Calculated properties

rutile titanium dioxide, molybdenum atom occupying a titanium lattice site (MoTi), charge 0, spin 1, about C2h symmetry, nucleus: Ti with 6 O at 1.93 to 2.00 Å, 3.59 Å from the atom with the most spin, mean of 2 alike by DD-PBE0 on HSE06 geometries (remark: not checked against measurements) -> quadrupole coupling eQVzz/h of ⁴⁷Ti -17.1 MHz
β-gallium(III) oxide, titanium–zinc complex (TiGa–ZnGa), charge +1, spin 1/2, on the Ga site with 4 O at a mean 1.84 Å and the Ga site with 6 O at a mean 2.00 Å, about C1 symmetry, nucleus: Ti with 6 O at 1.81 to 2.14 Å, part of the defect, 4.65 Å from the atom with the most spin by PBEsol on HSE06 geometries (remark: not checked against measurements) -> quadrupole coupling eQVzz/h of ⁴⁷Ti 28.7 MHz